DFT results

Ru2Al3 (space group I4/mmm), Os diffusion by exchange with a vacancy, on the Al sublattice, in a pair with one Al vacancy; PBEsol on r²SCAN geometries (remark: the same calculation in r2SCAN missed its lab check; an upper bound); Ea for diffusion at constant cv 0.38 eV
Ti2CN (space group I41/amd), Sb diffusion by exchange with a vacancy, ordered-alloy cell, substitutional defect at Ti as a complex with a Ti monovacancy; optB86b-vdW on r²SCAN geometries (remark: the same calculation in r2SCAN missed its lab check); Ea for diffusion at constant cv 3.98 eV
ZrSi2 (space group Cmcm), In migration by the vacancy mechanism, on Si's site, paired with a vacancy of Si, axes c < a < b; PBEsol on r²SCAN geometries (remark: the same calculation in r2SCAN missed its lab check); Ea for diffusion at constant cv 1.07 eV
NiSi2 (space group Fm-3m), Ca diffusion by exchange with a vacancy, on the Si sublattice, in a pair with one Si vacancy; RPBE on r²SCAN geometries (remark: the same calculation in r2SCAN missed its lab check); Ea for diffusion at constant cv 0.66 eV